crystal, symmetry, functional, E_form [eV/atom]
YScV2O8, I-4m2, r2SCAN+U, -3.13